First-principles data

DFT-r2SCAN run on cubic MnTiF6 (Fm-3m) finished: net spin moment = 0.62 μB per atom
PET-MAD-S 1.6 (machine-learned potential) run on tetragonal Ba2Au (100) (I4/mcm), 3.9 Å film finished: surface formation energy = 0.50 J/m2
PET-OMat-S (machine-learned potential) run on Ba2PdCu3Sb4 (C222), Ge substituting for Sb (site 2 of 3), 1 in 12 finished: substitution energy = 0.22 eV
r²SCAN+SOC run on HfRuGa5 (P4/mmm) finished: density of states N(E) averaged over approximately E_F ± 0.4 eV = 0.336 states/eV per atom
DFT-HSE06 run on tetragonal Ru4Cu3Al7 (P4/mmm) finished: formation enthalpy = -0.69 eV per atom
DFT-r2SCAN run on AuAg7 (Fm-3m), Mg substituting for Ag (next to 12 Ag), 1 in 28 finished: substitution energy = -0.44 eV
HISS run on rhombohedral Ga5Al2As6Sb (R3m) finished: theoretical max. energy gap near E_F = 0.958 eV, theoretical energy gap between occupied and unoccupied states = 0.958 eV
rev-vdW-DF2 run on triclinic Al2Te2ClI (P1) finished: m_e* = 0.34 m₀
DFT-r2SCAN run on M-YTaO4 (C2/c) finished: avg. distance from Y to its 8 NNs = 2.363 angstrom
DFT (LDA) run on monoclinic Hf5Se6Te4 (Cm) (remark: doubtful: it includes the strain energy of another functional's geometry) finished: formation enthalpy = -1.13 eV per atom
BLYP run on monoclinic Ca2Ir2GaAl (C2/c) (remark: doubtful: it includes the strain energy of another functional's geometry) finished: formation enthalpy = -0.77 eV per atom
r²SCAN+rVV10 run on Ta4WTe10 (Cm), neutral Te vacancy (site 10 of 10), 45-atom cell, from the pure elements finished: defect formation energy = 2.51 eV
DFT-PBEsol run on tetragonal Mg2Ru2P (P4/mbm) finished: B_0 = 143 GPa
DFT-r2SCAN run on tetragonal FeSb2O6 (100) (P4_2/mnm), 9.4 Å film (remark: doubtful) finished: spin polarisation near the Fermi level = -54.37 %
DFT-r2SCAN run on trigonal HfZrCN (P3m1) finished: unit-cell edge length a = 3.269 angstrom, lattice parameter c = 16.01 angstrom
r²SCAN+SOC run on CaNi4Sn2 (I4/mcm), Ga substituting for Sn, 1 in 8 finished: density of states N(E) averaged over approximately E_F ± 0.4 eV = 0.663 states/eV per atom